Simulation summary

DFT-r2SCAN gives the metal atom (of those within 4 Å) whose 1s level changes most at interstitial H (charge +1) in amorphous InGaZnO4 with a low mass density of 4.75 g cm⁻³ (remark: such values missed their lab check; a learned potential made the glass; some sites aren't minima in HSE06; some sites include a lasting rearrangement of the glass) a site-averaged magnitude of the ⁶⁷Zn NMR quadrupolar coupling C_Q (12 such Zn sites) of 36.2 MHz, a smallest absolute ⁶⁷Zn NQCC (C_Q) of 12 sites with Zn in that position of 9.4 MHz, a largest absolute ⁶⁷Zn quadrupole coupling constant C_Q among 12 sites occupied by Zn of 55.7 MHz, a 1σ spread in the magnitude of C_Q(⁶⁷Zn) across 12 Zn sites of 16.7 MHz and a mean abs(C_Q) of ⁶⁷Zn over 5 sites coordinated by 3 O of 50.1 MHz.
G0W0@ωB97X-D3(BJ)//ωB97X-D3(BJ) predicts that gaseous SiF3(OtBu) (name: (tert-butoxy)trifluorosilane) has a BE of occupied level 1 (levels counted from the highest, degeneracies grouped) of 11.6 eV, a BE of occupied level 2 (levels counted from the highest, degeneracies grouped) of 11.9 eV, a BE of occupied level 3 (levels counted from the highest, degeneracies grouped) of 13.4 eV, a BE of occupied level 4 (levels counted from the highest, degeneracies grouped) of 13.7 eV, a BE of occupied level 5 (levels counted from the highest, degeneracies grouped) of 14.1 eV and a BE of occupied level 6 (levels counted from the highest, degeneracies grouped) of 14.7 eV.